First-principles data

We ran DFT (LDA) on the L12 PtFe3(111) surface (space group Pm-3m) (thickness t = 8.6 Å) (remark: doubtful) and found that its DOS within ~0.2 eV of E_F is 1.315 states/eV per atom.
When the CoFe(11-20) surface (space group R-3m) (thickness t = 7.5 Å) is calculated with DFT-PBE, the DOS within ~0.2 eV of E_F is 1.174 states/eV per atom, the spin polarization P close to the Fermi level is -63.73 % and the largest atomic spin magnetic moment is 2.902 Bohr magnetons.
We ran DFT-PBE on the (010) surface of WMo (space group Cmmm) (9.0 Å film) and found that its DOS within ~0.2 eV of E_F is 0.797 states/eV per atom.
When the MnFeNi2(100) surface (space group I-4m2) (thickness t = 3.6 Å) is calculated with DFT-PBE, the DOS within ~0.2 eV of E_F is 1.036 states/eV per atom, the spin polarization P close to the Fermi level is -66.28 % and the largest atomic spin magnetic moment is 3.894 Bohr magnetons.
We ran DFT (LDA) on Ag (space group Fm-3m) and found that its DOS within ~0.2 eV of E_F is 0.276 states/eV per atom and its average v_F is 13.87 10⁵ m/s.
We ran DFT (LDA) on the W2Ag(001) surface (space group Fmmm) (thickness t = 13.9 Å) and found that its DOS within ~0.2 eV of E_F is 0.789 states/eV per atom.
When the (001) surface of orthorhombic NiGe (space group Pnma) (5.7 Å film) is calculated with DFT-PBE, the DOS within ~0.2 eV of E_F is 0.555 states/eV per atom.
When the (101) surface of Ni2B (space group I4/mcm) (8.0 Å film) is calculated with DFT-PBE, the DOS within ~0.2 eV of E_F is 0.616 states/eV per atom.
We ran PBE+D3(BJ) on a 2D slab of Cu2STe (space group P4mm) (3 ML) and found that its DOS within ~0.2 eV of E_F is 0.635 states/eV per atom.
When Al is calculated with rSCAN, the DOS within ~0.2 eV of E_F is 0.357 states/eV per atom and the average v_F is 15.41 10⁵ m/s.
When the LaY(11-20) surface (space group R3m) (thickness t = 3.7 Å) is calculated with DFT (r2SCAN), the DOS within ~0.2 eV of E_F is 2.316 states/eV per atom.
We ran DFT-PBE on the Ni2GeSi(010) surface (space group Pmn21) (thickness t = 15.8 Å) and found that its DOS within ~0.2 eV of E_F is 0.438 states/eV per atom.
We ran DFT (r2SCAN) on the (111) surface of CeAl3 (space group Pm-3m) (19.9 Å film) (remark: doubtful) and found that its DOS within ~0.2 eV of E_F is 1.366 states/eV per atom.
When the (10-10) surface of 4H-Cu (space group P63/mmc) (6.7 Å film) is calculated with DFT-PBE (remark: doubtful: the k-mesh, or the interpolation on it, may be too coarse), the DOS within ~0.2 eV of E_F is 0.381 states/eV per atom.
When SrAl4 (space group I4/mmm) is calculated with RPBE, the DOS within ~0.2 eV of E_F is 0.246 states/eV per atom.
When TiSnS2Se2 (space group P2/m) is calculated with DFT-PBEsol, the DOS within ~0.2 eV of E_F is 0.256 states/eV per atom.